First-principles data

At the PBEsol level, Cr1 Ru3 (Pm-3m, cubic) shows a formation energy of 0.10 eV/atom.